First-principles data

A Zn-on-In antisite in indium gallium zinc oxide (InGaZnO₄) (P2/m, monoclinic) (Ga and Zn ordered in rows, charge +1, spin 1, on the In site with 6 O at a mean 2.19 Å, about Cs symmetry, nucleus: In with 6 O at 2.14 to 2.22 Å, 2.19 Å from the atom with the most spin, mean of 2 alike) was studied in DD-PBE0 on HSE06 geometries, where its ¹¹⁵In nuclear quadrupole coupling constant equals 188 MHz and its Voronoi atomic spin population ρ equals -0.010 electrons.

Within r²SCAN+rVV10, a free-standing (100) slab of monoclinic (P21/c) Hf₀.₅Zr₀.₅O₂ with 6 cation layers (alternating Hf and Zr planes, +1.5% biaxial strain, clean surfaces) (remark: not checked against measurements; the k-mesh can miss a band edge) is found to have a mean IE of the two faces of 7.54 eV, an Eea averaged over the two sides of 3.64 eV and a computed energy gap (counting any surface states) of 3.9 eV.

Within LAK on r²SCAN geometries, an O atom (bonded to 2 In and 2 Zn; 3.68 Å from the defect) at an O vacancy holding one H (charge -1; as H on metal; the missing O was bonded to 1 In and 2 Zn; nearest metals Zn at 1.8 Å, In at 2.1 Å, Zn at 2.8 Å, Zn at 2.8 Å and Zn at 3.0 Å) in amorphous In-Ga-Zn-O (In:Ga:Zn = 1:3:6) (remark: such values missed their lab check; a learned potential made the glass; it may ionize in a larger cell; metals trap two of the electrons, and in HSE06 such forms are almost never as stable as charge +1) is found to have a NQCC C_Q for ¹⁷O of 2.27 MHz.

Within LAK + Landauer transport, the Σ3 (112)[1-10] symmetric tilt grain boundary in fcc Ag (remark: the same calculation in r2SCAN missed its lab check; a lower structure may exist) is found to have a specific resistance of 0.0901 fΩ m², a mean probability of electron backscattering at the interface of 7.26 % and a Landauer conductance per unit cross-sectional area of 0.8057 ×10¹⁵ S/m².

aqueous Si-Si bond oxidation with H₂O₂ as the oxidant in the SiH₂(OH)-Si(SiH₃)(GeH₃)₂ cluster used to model SiGe (with 3 extra water molecules treated explicitly, 1 mol L⁻¹ etchant, oxidation via a multistep mechanism) was studied in PBE0-D3(BJ)/SMD//B3LYP-D4 (remark: this method missed its lab check), where its G_rel of the reactant complex (RC) at 25 °C, with the infinitely separated reactants set to zero equals 20.9 kJ mol⁻¹, its ΔG of the first intermediate (adduct) vs. separated reactants at 25 °C equals 72.9 kJ mol⁻¹, its Gibbs energy ΔG of the 2nd intermediate (addition complex) relative to the infinitely separated reactants at 25 °C equals 43.5 kJ mol⁻¹, its Gibbs energy of the third transition state relative to the separated reactants (Si-O forms, Si-Si breaks, O-O breaks and H transfer, 25 °C) equals 75.9 kJ/mol and its free energy of the product complex with respect to the isolated reactants at 25 °C equals -459.1 kJ mol⁻¹.

Within rev-vdW-DF2, an adlayer of atomic N on Mo/Si-terminated tetragonal MoSi2(110) (1.25 nm² cell) (remark: the surface itself rearranges) is found to have a Φ at 5.6 adsorbates per nm² of 5.12 eV, a mean Bader charge per adsorbate at 5.6 per nm² of -1.98 e, a Φ at 8.0 adsorbates per nm² of 5.39 eV and a mean Bader charge per adsorbate at 8.0 per nm² of -1.95 e.

Within HSE06 on r²SCAN geometries, an In atom (bonded to 5 O; 2.64 Å from the defect) at interstitial H (charge +1; as a hydroxyl; nearest metals In at 2.6 Å, In at 2.7 Å, In at 2.8 Å, Ga at 3.0 Å and In at 3.2 Å) in amorphous In-Ga-Zn oxide (In:Ga:Zn = 10:1:1) (remark: such values missed their lab check, which had only other elements; a learned potential made the glass) is found to have a ¹¹⁵In nuclear quadrupole coupling constant (C_Q) of 241 MHz.

Within HSE06 on r²SCAN geometries, an O atom (bonded to 1 In and 2 Ga; to 1 In, 2 Ga and 1 Zn without the defect; 2.12 Å from the defect) at an O vacancy (charge +2; the missing O was bonded to 1 In and 2 Ga; nearest metals In at 2.1 Å, Ga at 2.3 Å, Ga at 2.5 Å, Ga at 2.6 Å and Ga at 3.5 Å) in amorphous In-Ga-Zn oxide (In:Ga:Zn = 2:3:1) (remark: such values missed their lab check; a learned potential made the glass) is found to have a NQCC C_Q for ¹⁷O of 3.98 MHz.

Within RPBE on r²SCAN+rVV10 geometries, a shorted capacitor of polar (Pca21) Hf0.5Zr0.5O2 (001) between RhAl(110) electrodes (8 cation planes thick, ordered alloy, CsCl-type RhAl strained to fit the film, abrupt single-domain model, polarization counted from cubic fluorite, polarized from bottom to top, with one O moved from the film's outermost layer into the electrode at the top interface, one per 79 Å², neutral cell) (remark: not checked against measurements; an electrode reconstructed; the defect is spread over several sites; an unfinished lab check has two electrodes in the wrong order) is found to have an O transfer energy from the film into the electrode of 3.10 eV.

Ti(HF)NF₂* formation from Ti(NH)F₃* on N/Ti-terminated TiN(100) was studied in r²SCAN+rVV10//rev-vdW-DF2 (remark: this method puts whole depositions too far uphill; a bond is so stretched that an adsorbate may be little more than its pieces), where its reaction energy relative to isolated adsorbed species, without coadsorbate interactions equals 2.45 eV.

Pt-doped Cu(111) (one substitutional Pt in the topmost layer) was studied in RPBE on rescaled rev-vdW-DF2 geometries (remark: the same calculation in rev-vdW-DF2 missed its lab check on pure metals), where its substitution energy E_sub (Pt on the Cu site, elemental solid reference states) equals -0.70 eV and its segregation energy relative to the equivalent site 4.1 Å below the surface (negative if this site is favored) equals -0.06 eV.

Within LC-ωPBE-D3(BJ)/SMD//B3LYP-D4, the aqueous silicon nitride etch step in which water breaks the Si-N bond of the model cluster SiF₃-N(SiH₃)₂ with the help of ethylene diamine (associative pathway, 3 additional explicit waters, etchant concentration 1 mol/L) (remark: this method missed its lab check; ωB97M-V's Si-N barriers are far below those from measured etch rates) is found to have a Gibbs free energy of activation ΔG‡ at 25 °C for the greatest climb from the reactants or any previously reached minimum of 40.4 kJ mol⁻¹ and a log10 of the Eyring rate constant per bond (s⁻¹) at 25 °C and 1 M etchant of 5.7.

The reaction O-H* + SiCl4 → O-SiCl3* + HCl (first ligand exchange) on OH-terminated α-cristobalite SiO₂(101), 4.9 single SiOH/nm² (in-plane supercell area 1.63 nm²) was studied in r²SCAN+rVV10, where its zero-point vibrational energy (ZPVE) correction to the barrier height, measured from the adsorbed state equals -0.01 eV, its ZPE(TS) − ZPE(separated reactants) equals 0.00 eV, its ZPE contribution to the adsorption energy of the precursor state before reaction equals 0.01 eV and its ZPE correction to the reaction energy, separated reactants → separated products equals -0.11 eV.

Within PBEsol ΔSCF on r²SCAN geometries, Ni in an interstitial position in baddeleyite-type hafnium dioxide (charge +2, atom: O with 1 Ni at 1.85 Å and 3 Hf at 2.14 to 2.20 Å, 1.9 Å from the defect) (remark: such values missed their lab check) is found to have an O 1s core-level shift relative to the same site in the perfect crystal of 1.19 eV and an O 1s XPS chemical shift vs. the mean of all oxygen sites in the defect-free crystal of 0.95 eV.

Within optB88-vdW//PBE0-D3(BJ), the gas-phase reaction Al(N(CH3)2)2(Me-amd) → Al(CH3NC(CH2)NCH3)(N(CH3)2) + HN(CH3)2 (Me-amd: N,N'-dimethylacetamidinate) (remark: the same calculation in ωB97M-V missed its lab check on main-group barriers; the saddle lies below the separated products) is found to have a ΔH‡(298 K), single step of 156.0 kJ mol⁻¹.

Within rev-vdW-DF2, Ru(C₂H₅)_ads → Ru_ads + C₂H₅_ads on ruthenium (0001) (remark: this method missed its lab check) is found to have an activation barrier relative to the adsorbed reactant of 0.52 eV.

an isolated pair of neutral Co and I atoms (lowest electronic state found, spin-unrestricted) was studied in scalar-relativistic LDA (remark: unlike r2SCAN's), where its number of unpaired electrons (nα − nβ) at r = 0.35 Å equals 2.

Within scalar-relativistic PBE0, an isolated Y⁰–Os⁰ atom pair (lowest state identified, atoms colliding head-on, vs. initial relative kinetic energy) (remark: not checked against measurements; lacks spin-orbit coupling, which matters here) is found to have a classical turning point at 1 eV of 1.718 Å, a classical turning point at 3 eV of 1.663 Å, a classical turning point at 10 eV of 1.545 Å, a classical turning point at 30 eV of 1.383 Å and a classical turning point at 100 eV of 1.160 Å.

Sn-site Fe in romarchite (tin(II) oxide) (chemical potentials referenced to the elemental phases) was studied in HSE (remark: an unsure finite-size correction; a hybrid suits this metal reservoir poorly; not checked against measurements), where its midgap formation energy equals -0.34 eV, its thermodynamically stable charge state at EF = E_VBM + Eg/2 equals 0.00 e and its formation energy (charge 0, Fermi level at VBM) equals -0.34 eV.

the elementary step C₂H₄* + * → CH₂CH* + H* on θ-CuAl₂(001) with Al termination was studied in RPBE//rev-vdW-DF2 (remark: not checked against measurements), where its reaction energy relative to isolated adsorbed species, without coadsorbate interactions equals 0.15 eV.

Within rev-vdW-DF2, the dissociation of adsorbed HCN into adsorbed CH and N on Hf/N-terminated HfN(100) (remark: this method missed its lab check; the program warned about an electronic state; a much lower path may exist) is found to have an activation barrier relative to the adsorbed reactant of 2.50 eV and an ETS relative to the gas-phase reactant of 0.69 eV.

Within scalar-relativistic LDA, an isolated pair of neutral Y and Lu atoms (lowest electronic state found, relative to the separate atoms) (remark: not checked against measurements) is found to have an interatomic potential at 0.35 Å of 9354.2 eV, an interatomic potential at 0.4 Å of 6398.2 eV, an interatomic potential at 0.45 Å of 4507.8 eV, an interatomic potential at 0.5 Å of 3216.2 eV, an interatomic potential at 0.6 Å of 1673.3 eV and an interatomic potential at 0.7 Å of 940.0 eV.

The removal of one surface atom as Ru(g) on initially clean RuAl(110) after adsorption of 12.0 N atoms per nm² (1.00 nm² slab cell) was studied in rev-vdW-DF2//r²SCAN+rVV10 (remark: not checked against measurements; a rebuilt layer, which a real surface needn't reach; an upper bound; r2SCAN+rVV10's magnetism here may be an artefact), where its energy of removal at the most favourable site found, using surface ligands where any are needed equals 7.70 eV.

Within HSE06 on r²SCAN+rVV10 geometries, Si-doped orthorhombic Pbcn HfO₂ with 6.25% of cation sites doped (Hf₃₀Si₂O₆₄ SQS supercell, one configuration, matched to the polar phase's (001) plane at -2% biaxial strain, own lowest-energy orientation) (remark: not checked against measurements) is found to have a computed energy gap (counting any defect levels) of 6.2 eV.

adsorbed C₂H₅ on Rh(111) was studied in r²SCAN+rVV10//rev-vdW-DF2 (remark: the same calculation in rev-vdW-DF2 missed its lab check; the slab's lower magnetic state isn't used), where its formation energy relative to CH₄(g) and H₂(g) equals 0.95 eV.

Within r²SCAN with a full core hole, an O atom (neighbours Zn at 1.97 Å (which has 4 O), In at 2.13 Å (6 O), Zn at 2.13 Å (4 O), In at 2.15 Å (5 O); 2.89 Å from the defect) at an O vacancy (charge +2; the missing O was bonded to 2 Ga and 1 Zn; nearest metals Zn at 2.1 Å, Ga at 2.3 Å, Ga at 2.8 Å, Zn at 3.1 Å and In at 3.1 Å) in amorphous In-Ga-Zn oxide (In:Ga:Zn = 2:1:2) (remark: such values missed their lab check; a learned potential made the glass) is found to have a chemical shift of the O K absorption edge onset vs. the same atom with the defect absent of -0.18 eV and a shift in the center of gravity of the O K-edge absorption relative to the same atom without the defect of 0.20 eV.

Within ωB97X-D3(BJ), gaseous HfCp2Br2⁻ (doublet, anion of: dibromobis(cyclopentadienyl)hafnium) is found to have a shortest distance from the central hafnium atom to a ligand carbon atom of 2.433 Å, a longest center-to-ligand Hf–C distance of 2.545 Å, a r(Hf-Br) (center to ligand) of 2.691 Å, a Br–Hf–Br angle of 88 deg, a θ_min(Br–Hf–Cp) of 106 deg and a max ∠(Br–Hf–Cp) of 107 deg.

Within RPBE//rev-vdW-DF2, MoNBr₂* decomposition to MoNBr* + Br* over Mo/N-terminated β-Mo₂N(001) (remark: the saddle has no imaginary mode on a rigid slab; an earlier saddle may be higher) is found to have an activation barrier relative to the adsorbed reactant of 0.46 eV.

Within rev-vdW-DF2, the reaction Ti(C2H5)(CH3)Cl2* → Ti(C2H4)(CH3)Cl2* + H* on Al-terminated Al3Ti(110) (remark: further bonds break past the saddle) is found to have a dTS(C-H), breaking bond of 1.58 Å, an imaginary frequency of the transition state (magnitude, rigid slab) of 492 cm^-1, a net Bader charge of the adsorbate at the transition state of -1.52 e and a ΔZPE‡ (forward) of -0.12 eV.

the gas-phase dissociative ionization e⁻ + FeMe → Fe⁺ + CH3 + 2 e⁻ was studied in PBE0-D3(BJ)//ωB97X-D3(BJ) (remark: not checked against measurements; a ground state's spin is unsure), where its thermochemical threshold Eth(0 K) equals 9.59 eV.

gaseous OsH4 (name: osmium tetrahydride) was studied in ωB97M-V//ωB97X-D3(BJ), where its energy of the optimised cation relative to the vertically ionised molecule equals -0.68 eV and its negative-ion energy change on relaxing from the neutral's geometry equals -0.52 eV.

Within HSE, Li on Zr's site in monoclinic ZrO2 (P21/c) (in its lowest form at each charge) (remark: a doubtful state; the supercell may bias an open shell's anisotropy; not checked against measurements) is found to have a lowest eigenvalue of the elastic dipole tensor in charge state 0 (positive for lattice expansion) of -2.4 eV, an intermediate principal elastic dipole component, charge 0 (sign convention: positive = expansive) of 1.1 eV and a largest principal value of the elastic dipole tensor in charge state 0 (positive for lattice expansion) of 8.0 eV.